formula  space group  system  theory  remark  result
Ca<sub>2</sub>AlF<sub>8</sub>  C2/m  -  r²SCAN+D3(BJ)-ATM  -  density of states within about 0.4 eV of the Fermi level 1.042 states/eV per atom
Mg<sub>2</sub>RhAu  P4/mmm  neutral vacancy on the rhodium sublattice (V<sub>Rh</sub>), supercell size: 32 atoms  r2SCAN  -  density of states within about 0.4 eV of the Fermi level 0.289 states/eV per atom
Mn2CoPdNi4  Pmmm  Ru substituting for Co, 1 in 4  PBEsol  -  density of states within about 0.4 eV of the Fermi level 1.168 states/eV per atom; spin polarisation near the Fermi level 15.26 %; net spin moment of the cell 35.67 μB; largest spin moment on one atom 3.039 μB
Ti3AlC  Pm-3m  Mg substituting for Al, 1 in 8  r²SCAN+SOC  -  density of states within about 0.4 eV of the Fermi level 0.616 states/eV per atom
Zr<sub>2</sub>Zn<sub>3</sub>Ga<sub>3</sub>  Pmmm  silicon substitutional on gallium (Si<sub>Ga</sub>) (next to 2 Ga, 6 Zn and 4 Zr), 1-in-12 replacement  r²SCAN+SOC  -  density of states within about 0.4 eV of the Fermi level 0.247 states/eV per atom
LiUN<sub>2</sub>  I4<sub>1</sub>/amd  oxygen substitutional on nitrogen (O<sub>N</sub>), 1-in-16 replacement  SOGGA  -  density of states within about 0.4 eV of the Fermi level 0.940 states/eV per atom; spin polarisation near the Fermi level 69.08 %; net spin moment of the cell 9 μB; largest spin moment on one atom 1.225 μB
MgPd<sub>5</sub>Zn<sub>2</sub>  I4/mmm  neutral vacancy on the magnesium sublattice (V<sub>Mg</sub>), supercell size: 32 atoms  PBEsol  -  density of states within about 0.4 eV of the Fermi level 0.530 states/eV per atom
RuGa<sub>2</sub>Al<sub>6</sub>  P31m  neutral vacancy on the gallium sublattice (V<sub>Ga</sub>), supercell size: 27 atoms  PBEsol  -  density of states within about 0.4 eV of the Fermi level 0.363 states/eV per atom
beta-W  -  substitutional yttrium atom (Y<sub>W</sub>) (14-fold site), 1-in-32 replacement  optB88-vdW  -  density of states within about 0.4 eV of the Fermi level 0.512 states/eV per atom
Nb<sub>4</sub>GeSe<sub>8</sub>  P-1  neutral germanium antisite on the niobium site (Ge<sub>Nb</sub>) (site 1 of 2), supercell size: 26 atoms  HSE12  -  density of states within about 0.4 eV of the Fermi level 0.245 states/eV per atom
IrNiCuGa<sub>3</sub>  P4mm  -  v2-sregTM  -  density of states within about 0.4 eV of the Fermi level 0.315 states/eV per atom
Nb  -  substitutional arsenic atom (As<sub>Nb</sub>), x_As = 3.12%  PBEsol  -  density of states within about 0.4 eV of the Fermi level 1.207 states/eV per atom
Hf<sub>3</sub>In<sub>4</sub>  P4/mbm  -  HSE06  -  density of states within about 0.4 eV of the Fermi level 0.511 states/eV per atom
Sr<sub>3</sub>GaO  Pm-3m  -  HSE12  -  density of states within about 0.4 eV of the Fermi level 0.554 states/eV per atom; elastic constant C11 36.71 GPa; elastic constant C12 45.87 GPa; elastic constant C44 35.94 GPa
Nb<sub>3</sub>WC<sub>4</sub>  R-3m  tantalum substitutional on tungsten (Ta<sub>W</sub>), 1-in-4 replacement  r2SCAN  -  density of states within about 0.4 eV of the Fermi level 0.356 states/eV per atom
alpha-Ti<sub>3</sub>C<sub>2</sub>Si  -  -  rMS-RPBEl  -  density of states within about 0.4 eV of the Fermi level 0.296 states/eV per atom
CoAu<sub>2</sub>CuSn<sub>4</sub>  P3m1  -  LDA  -  density of states within about 0.4 eV of the Fermi level 0.510 states/eV per atom
Ti2CuAl  Pmmm  -  PBEsol  -  density of states within about 0.4 eV of the Fermi level 0.892 states/eV per atom
Rb2NbCl6  Fm-3m  S substituting for Cl, 1 in 24  HSEsol  doubtful: the cells may be in different spin or electronic states, so their differences needn't come from the stated change  density of states within about 0.4 eV of the Fermi level 0.388 states/eV per atom
V<sub>3</sub>B<sub>3</sub>C  Cmcm  -  r²SCAN-L  -  density of states within about 0.4 eV of the Fermi level 0.424 states/eV per atom
Ti<sub>2</sub>TaCu<sub>6</sub>  P6/mmm  lithium substitutional on copper (Li<sub>Cu</sub>), x_Li = 5.56%  PBEsol  -  density of states within about 0.4 eV of the Fermi level 0.571 states/eV per atom
TaSn<sub>2</sub>S<sub>3</sub>Se<sub>3</sub>  P3m1  neutral selenium antisite on the tin site (Se<sub>Sn</sub>) (site 2 of 2), supercell size: 36 atoms  rMS-RPBEl  -  density of states within about 0.4 eV of the Fermi level 0.224 states/eV per atom
Y<sub>2</sub>IrNi<sub>3</sub>Ga<sub>4</sub>  C222  platinum substitutional on nickel (Pt<sub>Ni</sub>) (4-fold site), 1-in-9 replacement  HISS  -  density of states within about 0.4 eV of the Fermi level 0.417 states/eV per atom
VMo<sub>4</sub>Si<sub>3</sub>  I4/mcm  -  PBEsol  -  density of states within about 0.4 eV of the Fermi level 0.627 states/eV per atom
TbRh3B2  P6/mmm  point defect Cl_B, 1 of 12 replaced  HSE06  -  density of states within about 0.4 eV of the Fermi level 0.277 states/eV per atom; spin polarisation near the Fermi level 0.50 %; net spin moment of the cell 36.81 μB; largest spin moment on one atom 6.087 μB
Ti3C2O  C2/m  neutral C vacancy (site 3 of 3), 36-atom cell  PBEsol  -  density of states within about 0.4 eV of the Fermi level 0.379 states/eV per atom
Ti<sub>2</sub>STe<sub>3</sub>  Pm  bismuth substitutional on tellurium (Bi<sub>Te</sub>) (site 2 of 3), 1-in-12 replacement  r²SCAN+D3(BJ)  -  density of states within about 0.4 eV of the Fermi level 0.432 states/eV per atom
Nb<sub>2</sub>CN  P-6m2  chlorine substitutional on carbon (Cl<sub>C</sub>), 1-in-8 replacement  HSE03  -  density of states within about 0.4 eV of the Fermi level 0.296 states/eV per atom
antiperovskite Sm<sub>3</sub>AlC  -  tin substitutional on aluminum (Sn<sub>Al</sub>), 1-in-8 replacement  r2SCAN  -  density of states within about 0.4 eV of the Fermi level 1.917 states/eV per atom; spin polarisation near the Fermi level 52.79 %; net spin moment of the cell 133.2 μB; largest spin moment on one atom 5.317 μB
SrIrZnO<sub>5</sub>  C2/c  -  HSE06  -  density of states within about 0.4 eV of the Fermi level 0.009 states/eV per atom; largest spin moment on one atom 1.386 μB
Zr4AlN3  P63/mmc  -  optPBE-vdW  -  density of states within about 0.4 eV of the Fermi level 0.276 states/eV per atom
V<sub>3</sub>GaN  Cmcm  neutral vacancy on the vanadium sublattice (v<sub>V</sub>) (site 1 of 2), supercell size: 30 atoms  r2SCAN  -  density of states within about 0.4 eV of the Fermi level 0.703 states/eV per atom